Calculated properties

formula & space group & system & theory & result \\
\hline
CuLaS$_2$ & R$\bar{3}$m, No. 166 & - & DFT (PBEsol) & minimum optical phonon frequency ω$_{min}$ at the Γ point (imaginary modes negative) 63.74 cm-1 \\
Ag2Ga2SeSTe2 & C2 & -0.5% biaxial strain in the (001) plane & HSE06 hybrid DFT & minimum optical phonon frequency ω$_{min}$ at the Γ point (imaginary modes negative) 28.66 cm-1 \\
ordered PbS$_{0.4}$Se$_{0.6}$ & R$\bar{3}$m, No. 166 & - & DFT (PBEsol) & minimum optical phonon frequency ω$_{min}$ at the Γ point (imaginary modes negative) 32.58 cm-1 \\
Sc$_2$CF$_2$ & R$\bar{3}$m, No. 166 & +2.25% biaxial strain parallel to (0001), zero out-of-plane strain & PET-MAD-S 1.6+D3(BJ) (machine-learned potential) & minimum optical phonon frequency ω$_{min}$ at the Γ point (imaginary modes negative) 167.3 cm-1 \\
ordered Cs$_{0.5}$K$_{0.5}$Br & Fm$\bar{3}$m, No. 225 & - & DFT (PBEsol) & minimum optical phonon frequency ω$_{min}$ at the Γ point (imaginary modes negative) 67.07 cm-1; ε$_∞$ (isotropic average) 3.077; isotropically averaged refractive index n(λ → ∞) 1.754; optical birefringence (extraordinary minus ordinary) 0.000 \\
YAsTe & P4/nmm & at 1.5 GPa & DFT (PBEsol) & minimum optical phonon frequency ω$_{min}$ at the Γ point (imaginary modes negative) 46.58 cm-1 \\
WHfS$_2$Se$_2$ & C2/m, No. 12 & - & r2SCAN+rVV10 & minimum optical phonon frequency ω$_{min}$ at the Γ point (imaginary modes negative) 64.77 cm-1 \\
Al$_3$PAs$_2$ & I$\bar{4}$m2, No. 119 & +1.6% biaxial strain parallel to (110), zero out-of-plane strain & r2SCAN meta-GGA & minimum optical phonon frequency ω$_{min}$ at the Γ point (imaginary modes negative) 103.9 cm-1 \\